DFT results

Formula & Space group & Case & Theory & Remark & Gallium-69 contact hyperfine constant [MHz] & ⁶⁹Ga anisotropic hyperfine parameter b (A∥ = a + 2b) [MHz] \\
\hline
wurtzite GaN & P6$_{3}$mc, no. 186 & B-on-Ga substitution adjacent to a B-on-Ga substitution (BGa–BGa), charge +1, spin 1/2, about C1 symmetry, nucleus: Ga with 4 N at 1.93 to 2.00 Å, 2.0 Å from the atom with the most spin & DD-PBE0 on HSE06 geometries & the isotropic part lacks core polarization & -92.0 & -1.09 \\